Calculated properties

[rev-vdW-DF2] GePbSn2 in P3m1, ε_[0001] = -1%, uniaxial: density of states within about 0.2 eV of the Fermi level = 0.203 states/eV per atom, mean Fermi velocity = 3.788 10⁵ m/s, uniaxial stress, positive in tension = -0.593 GPa
[PBE] GeSnCl4, sheet, on the lattice of CdSnCl4: ionization potential = 6.86 eV